Crystal; Symmetry; System; Functional; Result
GaAgPdPt; No. 99; aluminum substituting for gallium, 1 in every 8 substituted; r2SCAN meta-GGA; "lattice parameter a 2.915 Å; cell parameter along the c axis 7.183 Å; average distance from the impurity site to the 12 nearest atoms 2.691 Å; volume change per atom -0.139 %"
BaPdIn; P213; (001) surface, 10.7 Å film; r2SCAN meta-GGA; work function 3.15 eV
TaNb3P4; P1; neutral P vacancy (site 3 of 5), 32-atom cell, from the pure elements; PET-MAD-S 1.6 (machine-learned potential); E_f 3.89 eV
Zn4Zr3Se; No. 140; magnesium substituting for zinc, 1 in every 16 substituted; HSE06 hybrid DFT; substitution energy E_sub 0.76 eV